DFT results

Within r2SCAN+rVV10, the reaction N-H* + Hf(OtBu)4 → N-Hf(OtBu)3* + tBuOH (Hf(OtBu)4 = tetrakis(tert-butoxo)hafnium) on a-Si3N4 with an areal density of 4.3 per nm² for NH2 and 4.3 per nm² for NH (2.33 nm² periodic slab model) (remark: its edge-sharing tetrahedra may be unusually reactive; one patch of a glass that a learned potential made; the slab has a lower form) is found to have a Hf-N distance of the bond formed in the reaction, in the product geometry of 2.10 angstrom.
Within r2SCAN+rVV10, the reaction N-H* + Hf(NMe2)4 → N-Hf(NMe2)3* + HNMe2 (first ligand exchange) on GaN(10-10) with NH2 on every surface Ga and H on every surface N, one per atom (0.99 nm² simulation cell) is found to have a Hf–N distance for the bond formed in the reaction, in the product of 2.08 angstrom.
The reaction OH* + aniline → NHPh* + H2O on hydroxylated monoclinic HfO2(-111) surface with 2.3 terminal and 2.3 bridging OH groups per nm² (1.31 nm² periodic slab model) was studied in r2SCAN+rVV10, where its Hf-N distance of the bond formed in the reaction, in the product geometry equals 2.11 angstrom.
Within r2SCAN+rVV10, the reaction O-HfCl3* + N2H4 → O-HfCl2(NHNH2)* + HCl (co-reactant's ligand exchange; following O-H* + HfCl4 → O-HfCl3* + HCl; the grafted Hf is bonded to one O and one OH of the surface) on hydroxylated α-cristobalite SiO2(101) with 4.9 single silanols per nm² (1.63 nm² simulation cell) is found to have a Hf–N distance for the bond formed in the reaction, in the product of 2.00 angstrom and a H–O distance for the bond formed in the reaction, in the product of 0.98 angstrom.